Q: What does r2SCAN meta-GGA give for monoclinic Y2InGaAl3As7 (#8)?
A: The mean first-shell distance ⟨R⟩ for the As site is 2.537 angstrom.